rev-vdW-DF2//r2SCAN+rVV10 run on Cu2O(100) with 5.6 bridging OH per nm² (a model of copper's native oxide), reaction C2H3O2* + H2O → AcOH + OH* at a full inhibitor layer of acetic acid (bound by AcOH + OH* → C2H3O2* + H2O; 5.6 per nm²), 1.43 nm² cell (remark: r2SCAN+rVV10 missed its lab check on layers' densities and losses; the reference surface relaxed to a lower form) finished: reaction energy (from the separated reactants to the adsorbed products) = -0.51 eV, reaction energy (from the separated reactants to the separated products) = 0.19 eV, desorption energy of the gaseous product = 0.70 eV